rev-vdW-DF2 run on clean Pt(111), ordered monolayer of the phosphonic acid C18H39O3P (R-PO(OH)2 → RPO3* + H2, R = octadecyl), 3.75 molecules per nm², 1 per cell (remark: this kind of calculation missed its lab check; such tilts were far too large) finished: angle between the chain axis and the surface normal = 48 degrees
rev-vdW-DF2 run on bare NiAl(110), ordered monolayer of the carboxylic acid C5H10O2 (R-COOH → RCOO* + ½ H2, R = butyl), 4.33 molecules per nm², 1 per cell (remark: this kind of calculation missed its lab check; such tilts were far too large) finished: angle between the chain axis and the surface normal = 44 degrees